Calculated properties

When the neutral point defect Fe_{Si} in Fe1 Si1 Ti1 (space group Pnma, No. 62) (supercell size: 24 atoms) is calculated with DFT-PBEsol, the DOS within ~0.4 eV of EF is 0.785 states/eV per atom.
When PbTe2 (space group Pnnm) is calculated with DFT-PBEsol, the calculated direct band gap is 0.280 eV.
When the ordered Ba0.5Sr0.5CuSi (11-20) surface (space group P-3m1, No. 164) (8.2 Å thin film) is calculated with DFT (LDA), the workfunction is 2.8 eV.
When the Au1 Br4 Cl2 Cu1 Rb2 (100) surface (space group I4/mmm, No. 139) (3.7 Å thin film) is calculated with HISS (remark: doubtful: it includes the strain energy of another functional's geometry), the surface energy is 0.1 J m-2.
When the neutral point defect Ta_{i} in ordered HfTaSe3.5Te0.5 (space group Pm, No. 6) (supercell size: 24 atoms) is calculated with r2SCAN+rVV10, the DOS within ~0.4 eV of EF is 0.331 states/eV per atom.
We ran vdW-DF on TiFe2Rh (space group F-43m) and found that its DOS within ~0.2 eV of EF is 0.522 states/eV per atom, its ⟨vF⟩ is 2.672 10⁵ m/s, its spin polarization near EF is -49.58 % and its largest on-site spin moment is 2.761 μB.
We ran SevenNet-0 (machine-learned potential) on Al2 La2 Se1 (space group R-3m, No. 166) and found that its volume per atom is 27 Å3/atom.
When Mo substituting for Zr in ZrSiO4 (space group I41/amd) (1 in 6) is calculated with DFT-r2SCAN, the net spin magnetization integrated over the cell is 2 μB and the largest on-site spin moment is 1.406 μB.
We ran DFT-HSE06 on the Ba1 Fe1 Mn1 P2 (100) surface (space group I-4m2, No. 119) (3.8 Å thin film) and found that its DOS within ~0.2 eV of EF is 0.147 states/eV per atom, its spin polarization near EF is 99.99 % and its largest on-site spin moment is 3.999 μB.
When the Se3 Ta2 (010) surface (space group P2_1/m, No. 11) (10.1 Å thin film) is calculated with DFT-HSE06, the calculated direct band gap is 0.506 eV.
When the Ga2 Pt7 Sn1 (100) surface (space group I4/mmm, No. 139) (4.0 Å thin film) is calculated with mBEEF, the workfunction is 5.3 eV.
We ran DFT-HSE06 on the Al3 Rh2 Ti1 (110) surface (space group P4/mmm, No. 123) (4.2 Å thin film) and found that its DOS within ~0.2 eV of EF is 0.528 states/eV per atom.